Compound & Space group & System & Theory & Remark & Result \\
\hline
Mg15Mn & P-6m2 & Cd substituting for Mg (site 2 of 5), 1 in 30 & r²SCAN & - & density of states within about 0.4 eV of the Fermi level 0.393 states/eV per atom; spin polarisation near the Fermi level -12.02 %; net spin moment of the cell 8.303 μB; largest spin moment on one atom 4.400 μB \\
MoRu10Co & R-3 & Pd substituting for Co, 1 in 4 & r²SCAN & - & density of states within about 0.4 eV of the Fermi level 1.051 states/eV per atom \\
Sc2Ni9Ga & P4/mmm & Cu substituting for Ni (site 3 of 4), 1 in 36 & r²SCAN+rVV10 & - & density of states within about 0.4 eV of the Fermi level 0.614 states/eV per atom; spin polarisation near the Fermi level -49.90 %; net spin moment of the cell 7.393 μB; largest spin moment on one atom 0.444 μB \\
La$_{5}$Ru$_{2}$ & No. 2 & Ir dopant on a Ru site (Ir$_{\mathrm{Ru}}$), site fraction 1/8 & optB88-vdW & - & density of states within about 0.4 eV of the Fermi level 0.961 states/eV per atom \\
MnFe$_{5}$CoNi$_{5}$ & No. 99 & Cr dopant on a Fe site (Cr$_{\mathrm{Fe}}$) (site 4 of 5), 10% Cr doping & r²SCAN & doubtful: the cell isn't fully relaxed & density of states within about 0.4 eV of the Fermi level 0.741 states/eV per atom; spin polarisation near the Fermi level -39.96 %; net spin moment of the cell 43.83 μB; largest spin moment on one atom 3.620 μB \\
Fe$_{3}$Co$_{4}$Pd$_{3}$ & No. 156 & - & BEEF-vdW & - & density of states within about 0.4 eV of the Fermi level 1.052 states/eV per atom; spin polarisation near the Fermi level -67.89 %; largest spin moment on one atom 2.737 μB \\
CaMg$_{6}$Y & No. 123 & Li dopant on a Mg site (Li$_{\mathrm{Mg}}$) (site 1 of 2), site fraction 1/24 & WC & - & density of states within about 0.4 eV of the Fermi level 0.760 states/eV per atom \\
Hf$_{4}$TaSSe$_{9}$ & No. 1 & neutral Se vacancy defect (Vac$_{\mathrm{Se}}$) (site 2 of 9), supercell of 30 atoms & rVV10 & - & density of states within about 0.4 eV of the Fermi level 0.344 states/eV per atom \\